r2SCAN, for the best-conducting or the mean polarisation run on intermetallic Sc₂RuOs [Fm-3m] (remark: above a zero of ε1 at 1.85 eV that is too damped to count) finished: lowest plasmon energy for the most conductive or the average polarisation = 11.93 eV
r2SCAN, for the best-conducting or the mean polarisation run on intermetallic Mg₃CuZn₅ [P-3m1] finished: lowest plasmon energy for the most conductive or the average polarisation = 12.27 eV
r2SCAN, for the best-conducting or the mean polarisation run on InThSe [P4/nmm], wavelength: 633, thickness: 10 finished: lowest plasmon energy for the most conductive or the average polarisation = 13.61 eV
r2SCAN, for the best-conducting or the mean polarisation run on intermetallic LiPdGa [Pnma] finished: lowest plasmon energy for the most conductive or the average polarisation = 11.57 eV
r2SCAN, for the best-conducting or the mean polarisation run on Na₂Ca₅O₅ (sodium calcium oxide) [I4/mmm], wavelength: 633, thickness: 10 finished: lowest plasmon energy for the most conductive or the average polarisation = 1.87 eV, interband onset energy (interband ε₂ = 1, best-conducting or average polarisation) = 4.72 eV
r2SCAN+rVV10, for the best-conducting or the mean polarisation run on Tl₂Te₄Br [Cmmm] finished: lowest plasmon energy for the most conductive or the average polarisation = 3.84 eV
PBEsol, for the best-conducting or the mean polarisation run on LiPtSb (lithium platinum antimonide) [F-43m], wavelength: 633, thickness: 10 (remark: above a zero of ε1 at 2.80 eV that is too damped to count) finished: lowest plasmon energy for the most conductive or the average polarisation = 14.56 eV
r2SCAN, for the best-conducting or the mean polarisation run on intermetallic Ca₂PtAg [Fm-3m] (remark: above a zero of ε1 at 4.45 eV that is too damped to count) finished: lowest plasmon energy for the most conductive or the average polarisation = 10.00 eV
PBEsol, for the best-conducting or the mean polarisation run on CaTe₃ (calcium telluride) [Im-3m], wavelength: 633, thickness: 10 finished: lowest plasmon energy for the most conductive or the average polarisation = 2.87 eV
r2SCAN+rVV10, for the best-conducting or the mean polarisation run on Hf2HgB2Te [P-3m1] finished: lowest plasmon energy for the most conductive or the average polarisation = 18.48 eV
r2SCAN, for the best-conducting or the mean polarisation run on CaGe₄Sb₃Te₂ [R-3m] (remark: above a zero of ε1 at 1.38 eV that is too damped to count) finished: lowest plasmon energy for the most conductive or the average polarisation = 16.58 eV
r2SCAN+rVV10, for the best-conducting or the mean polarisation run on BaMg4Hg5 [P4/mmm] finished: lowest plasmon energy for the most conductive or the average polarisation = 7.68 eV